InGa4P5 (space group I-4m2) by GFN1-xTB (tight binding) -> bulk elastic modulus 72 GPa